First-principles data

Crystal; Symmetry; Case; Theory; m_e* [m_0]
CsHTe; P21/m; -; HSE06 hybrid DFT; 0.41
LaY2Sc3O9; Cm; on the lattice of LaY2Lu3O9; r2SCAN meta-GGA; 1.20